Within DFT-LDA, Ta2TiC3 (Immm) (remark: doubtful: it includes the strain energy of another functional's geometry) is found to have an energy of formation of -0.8 eV per atom.
Pd3Ag2CuSn2 (Pmm2) was studied in DFT (PBEsol), where its energy of formation equals -0.3 eV per atom.
InGaS2 (P3m1) was studied in PET-MAD-S 1.6+D3(BJ) (machine-learned potential), where its energy of formation equals -0.8 eV per atom.
Within DFT-LDA, lead(II) sulfite (P2_1/m) (remark: doubtful: it includes the strain energy of another functional's geometry) is found to have an energy of formation of -1.6 eV per atom. When PbSO3 (Pnma) is measured, the formation enthalpy is -657 kJ/mol (298.15 K).
Within PBE+D3(BJ), CuClBr (Cm) is found to have an energy of formation of -0.5 eV per atom.
Within DFT-LDA, manganese phosphorus trisulfide (C2/m) (remark: not the ground state; doubtful: it includes the strain energy of another functional's geometry) is found to have an energy of formation of -0.3 eV per atom.
In2Al2As3Sb (Pmm2) was studied in DFT-LDA, where its energy of formation equals -0.3 eV per atom.
Cs4HfZrI12 (R-3m) was studied in DFT (PBE) (remark: doubtful: it includes the strain energy of another functional's geometry), where its energy of formation equals -1.7 eV per atom.
tantalum monocarbide (P6_3/mmc) was studied in DFT (PBEsol) (remark: doubtful: it includes the strain energy of another functional's geometry), where its energy of formation equals -0.4 eV per atom. Experimentally, TaC (Fm-3m) has a formation enthalpy of -144 kJ/mol, or -0.746 eV/atom.
InAl2N3 (Cm) was studied in PET-OMAD-S+D3(BJ) (machine-learned potential), where its energy of formation equals -1.0 eV per atom.
Within SevenNet-l3i5 (machine-learned potential), BiRuO3 (R3c) is found to have an energy of formation of -0.9 eV per atom.
HfSi2N4 (I-42d) was studied in DFT (PBE) (remark: doubtful: it includes the strain energy of another functional's geometry), where its energy of formation equals -1.0 eV per atom.
Within SevenNet-0+D3(BJ) (machine-learned potential), a 2D sheet of PbSiAs2 (R3m) (layer number N = 1) is found to have an energy of formation of 0.1 eV per atom.
Within SevenNet-0+D3(BJ) (machine-learned potential), platinum(IV) sulfide (P-3m1) is found to have an energy of formation of -0.5 eV per atom. Experiment gives it a formation enthalpy of -26 kcal/mol (298 K).
Within rev-vdW-DF2, Sn8Se7S (Cm) is found to have an energy of formation of -0.5 eV per atom.
Within SevenNet-0+D3(BJ) (machine-learned potential), Cu4InGa3O8 (P-3m1) is found to have an energy of formation of -1.3 eV per atom.